Computed values

Task: estimate the r²SCAN+rVV10 result for RbAuS3 in C2/c.
Answer: K0 18 GPa

Q: What does r²SCAN give for A-site-ordered perovskite SmCu₃Fe₄O₁₂ (remark: 4f moments left out)?
A: The largest local moment is 3.36 Bohr magnetons, the μ_0M_s is 0.84 T, the unsigned degree of spin polarisation at EF is 89 % and the ferromagnetic stabilization energy relative to the lowest competing magnetic order is 18 meV per magnetic atom.

Q: What does r²SCAN+rVV10 give for tetragonal lithium zinc gallium selenide LiZn₂GaSe₄ in No. 121?
A: The elongation of the equilibrium morphology is 1.01, the particle flatness (Wulff model) is 1, the relative area of the most exposed facet family in the Wulff construction is 56 %, the average surface energy γ_avg of the Wulff particle is 0.58 J m-2, the formation energy of a 5 nm nanoparticle is -0.826 eV atom⁻¹ and the sphericity of the Wulff shape is 0.925.

Task: estimate the HSE06 result for BiIrS in P213.
Answer: ΔEf -0.4 eV atom⁻¹

Task: estimate the r²SCAN result for monoclinic Y₃Zn₄Al₇ intermetallic in No. 12.
Answer: shear modulus μ 59 GPa and Young's modulus 144 GPa

Q: What does r²SCAN+rVV10 give for monoclinic magnesium vanadium oxide MgV₈O₂₀(001) surface in No. 6?
A: The surface energy is 0.2 J m-2.

Task: estimate the r²SCAN+U result for rhombohedral magnesium manganese zirconium oxide MgMnZr₂O₆(101̄1) surface in No. 146 (remark: with the H2O split).
Answer: adsorption energy of H₂O at a cation site -2.17 eV

Task: estimate the r²SCAN result for the (10-1) surface of PbMg8Cd15S24 in P1.
Answer: surface energy 0.5 J m-2

Q: What does r²SCAN+rVV10 give for orthorhombic rubidium gold iodide Rb₄AuI₃ in No. 65?
A: The ΔEf is -1.3 eV atom⁻¹.

Q: What does r²SCAN+rVV10 give for rhombohedral calcium tin fluoride CaSnF₆ in No. 148?
A: The magnetic moment per atom is 0.0 μB per atom.

Q: What does r²SCAN+rVV10 give for tetragonal hafnium germanide Hf₂Ge in No. 140?
A: The K0 is 144 GPa.

Q: What does HSE06 give for tetragonal ordered Ba₀.₂₅Sr₀.₇₅ZrO₃ in No. 107?
A: The calculated band gap with SOC is 4.80 eV.

Task: estimate the r²SCAN+rVV10 result for Rb2Pb2Te3 in I213.
Answer: calculated bandgap energy 1.5 eV

Q: What does DD-RSH-CAM with spin-orbit coupling give for tetragonal copper magnesium gallium selenide CuMg₂GaSe₄ in No. 121?
A: The calculated lowest direct band-to-band transition energy minus band gap in DD-RSH-CAM is 0.00 eV.

Task: estimate the r²SCAN result for rhombohedral HgGa₄As₄S(112̄3) surface in No. 160.
Answer: surface energy 0.7 J m-2

Q: What does a hydrogen-like model (on r²SCAN+rVV10's band mass) give for magnesium in an interstitial position (Mgᵢ) in orthorhombic lead sulfide PbS in No. 63 (remark: a hydrogen-like estimate)?
A: The donor transition level below the conduction band minimum is 0.00 eV and the deepest defect level measured from the nearest band edge is 0.00 eV.